Simulation summary

PBEsol run on Ru₂O₅ (No. 12) finished: mean density of states in a window of roughly ±0.2 eV centred on E_F = 0.389 states/eV per atom, G_VRH = 52.93 GPa, isotropic Young's modulus in the Voigt–Reuss–Hill (VRH) scheme = 140.1 GPa, Voigt-Reuss-Hill Poisson ratio ν_VRH = 0.324, isotropic aggregate V_P = 6.173 km s⁻¹, transverse acoustic velocity v_T in polycrystalline form = 3.152 km s⁻¹
PBEsol run on AuSn₂Bi (112̄0) surface (No. 160), 4.3 Å thick (remark: doubtful) finished: mean density of states in a window of roughly ±0.2 eV centred on E_F = 0.544 states/eV per atom
HSE06 run on Sr2Au2Bi, (110) film, about 14 Å thick (on the ordered crystal's own axes), with Ba for the outermost Sr finished: mean density of states in a window of roughly ±0.2 eV centred on E_F = 0.274 states/eV per atom
LDA run on Ir₂CoZn (100) surface (No. 119), 9.2 Å thick finished: mean density of states in a window of roughly ±0.2 eV centred on E_F = 1.236 states/eV per atom, spin polarization near the Fermi level = -20.32 %, largest local spin magnetic moment μ_spin = 1.321 μ_B
r2SCAN run on Ca₆NiSb₂ (No. 189) finished: mean density of states in a window of roughly ±0.2 eV centred on E_F = 0.630 states/eV per atom
PBEsol run on Au₄Cu₅Zn (010) surface (No. 12), 5.8 Å thick finished: mean density of states in a window of roughly ±0.2 eV centred on E_F = 0.321 states/eV per atom
r²SCAN+SOC run on HfPdCuGa (110) surface (No. 216), 6.6 Å thick finished: mean density of states in a window of roughly ±0.2 eV centred on E_F = 0.528 states/eV per atom
HSE12 run on Fe3Ga2 (R-3m), (10-11) surface, 13.5 Å film finished: mean density of states in a window of roughly ±0.2 eV centred on E_F = 0.215 states/eV per atom, spin polarization near the Fermi level = 1.73 %, largest local spin magnetic moment μ_spin = 3.252 μ_B